With r2SCAN+D3(BJ), we obtain for a (100)-oriented surface of orthorhombic Y2CuSe (Cmcm, #63) (15.4 Å film) a γ_surf of 1.47 J/m2. With DFT-PBEsol, we obtain for a (110)-oriented surface of monoclinic Rb2Cd2SSe2 (C2/m, #12) (12.2 Å film) a γ_surf of 0.31 J/m2. With DFT-r2SCAN, we obtain for a (100)-oriented surface of monoclinic PdAuAg4 (C2/m, #12) (12.8 Å film) a γ_surf of 1.10 J/m2. With DFT (LDA), we obtain for a (101)-oriented surface of tetragonal ZrAu (P4/nmm, #129) (12.2 Å film) (remark: doubtful: it includes the strain energy of another functional's geometry) a γ_surf of 2.17 J/m2. With DFT-HSE06, we obtain for the (100) surface of TlHF2 (I4/mcm) (8.8 Å film) a γ_surf of 0.12 J/m2. With DFT-r2SCAN, we obtain for a (010)-oriented surface of orthorhombic BaIn2Ga (Amm2, #38) (12.6 Å film) a γ_surf of 0.47 J/m2. Calculations on the (100) surface of PtTe5 (Cmmm) (8.2 Å film) with r2SCAN+SOC (remark: doubtful: it includes the strain energy of another functional's geometry) yield a γ_surf of 0.58 J/m2. Calculations on a (10-10)-oriented surface of trigonal Ca2CdO3 (P-3m1, #164) (5.9 Å film) with HSEsol (remark: doubtful: it includes the strain energy of another functional's geometry) yield a γ_surf of 1.54 J/m2. With HSE12s, we obtain for a (110)-oriented surface of tetragonal Mg3TaPd4 (P4/mmm, #123) (10.3 Å film) (remark: doubtful: it includes the strain energy of another functional's geometry) a γ_surf of 1.34 J/m2. Calculations on a (100)-oriented surface of orthorhombic YTaN2O (Pnma, #62) (11.4 Å film) with HISS+SOC (remark: doubtful: it includes the strain energy of another functional's geometry) yield a γ_surf of 1.71 J/m2. Calculations on a (11-20)-oriented surface of hexagonal Cu6InSn (P-6m2, #187) (13.6 Å film) with HISS (remark: doubtful: it includes the strain energy of another functional's geometry) yield a γ_surf of 1.17 J/m2. Calculations on a (110)-oriented surface of tetragonal Ti5CN4 (I4/mmm, #139) (8.4 Å film) with DFT-HSE06 (remark: doubtful: it includes the strain energy of another functional's geometry) yield a γ_surf of 1.47 J/m2. With DFT-r2SCAN, we obtain for a (110)-oriented surface of orthorhombic CuBiSF2 (Cmcm, #63) (11.0 Å film) a γ_surf of 0.28 J/m2. With PET-MAD-S 1.6 (machine-learned potential), we obtain for the (11-20) surface of Cd5S3Te2 (R3m) (4.3 Å film) a γ_surf of 0.26 J/m2. With PET-OMat-S+D3(BJ) (machine-learned potential), we obtain for the (110) surface of Rb3RhH6 (Fm-3m) (12.2 Å film) a γ_surf of 0.42 J/m2. With PET-OMat-S (machine-learned potential), we obtain for a (110)-oriented surface of monoclinic CsMoO3 (P2_1/m, #11) (8.0 Å film) a γ_surf of 0.27 J/m2.